Computed values

Calculations on Au on Ge's site in alpha-quartz GeO2 (P3121) with HSE yield a zero phonon line (electron capture at charge 0) of 3.24 eV, a relaxation energy (electron capture at charge 0) of 0.98 eV, a mean phonon energy (electron capture at charge 0) of 72 meV, a lower bound on the Huang Rhys factor (electron capture at charge 0) of 13.7, a classical barrier to nonradiative capture (electron capture at charge 0) of 1.29 eV and an emission peak if radiative (electron capture at charge 0) of 2.25 eV.
With r2SCAN with HSE06 band edges, we obtain for Zn-site Ni in cubic ordered Mg0.25Zn0.75Se (P-43m, No. 215) (an ordered alloy) (remark: this method missed its lab check on levels) a zero phonon line (hole capture at charge -1) of 2.04 eV, a relaxation energy (hole capture at charge -1) of 0.23 eV, a mean phonon energy (hole capture at charge -1) of 24 meV, a lower bound on the Huang Rhys factor (hole capture at charge -1) of 9.5, a classical barrier to nonradiative capture (hole capture at charge -1) of 3.55 eV and an emission width at 300 K (hole capture at charge -1) of 0.27 eV.
Calculations on In-site Mo in tetragonal ordered In0.5Al0.5P (P-4m2, No. 115) with HSE yield a zero phonon line (electron capture at charge +1) of 1.19 eV, a relaxation energy (electron capture at charge +1) of 0.24 eV, a mean phonon energy (electron capture at charge +1) of 36 meV, a lower bound on the Huang Rhys factor (electron capture at charge +1) of 6.7, a classical barrier to nonradiative capture (electron capture at charge +1) of 0.93 eV and an emission peak if radiative (electron capture at charge +1) of 0.94 eV.
Calculations on H at an interstitial site in tetragonal ordered Ga0.5Al0.5Sb (P-4m2, No. 115) (an ordered alloy) with r2SCAN+rVV10 with HSE06 band edges (remark: a lower state may be missing) yield a zero phonon line (hole capture at charge 0) of 0.86 eV, a relaxation energy (hole capture at charge 0) of 0.28 eV, a mean phonon energy (hole capture at charge 0) of 150 meV, a classical barrier to nonradiative capture (hole capture at charge 0) of 0.31 eV and an emission width at 300 K (hole capture at charge 0) of 0.48 eV.
With r2SCAN with HSE06 band edges, we obtain for interstitial Mg in GaAl3P4 (P-43m) (an ordered alloy) (remark: a lower state may be missing) a zero phonon line (hole capture at charge 0) of 1.58 eV, a relaxation energy (hole capture at charge 0) of 0.72 eV and an emission width at 300 K (hole capture at charge 0) of 0.47 eV.
With DD-RSH-CAM, we obtain for Pt at an interstitial site in tetragonal ordered Mg0.5Zn0.5Se (P-4m2, No. 115) (an ordered alloy) (remark: a lower state may be missing; a charge may not be stable; this method missed its lab check on levels) a zero phonon line (electron capture at charge +1) of 2.63 eV, a relaxation energy (electron capture at charge +1) of 0.73 eV, an emission peak if radiative (electron capture at charge +1) of 1.90 eV and an emission width at 300 K (electron capture at charge +1) of 0.47 eV.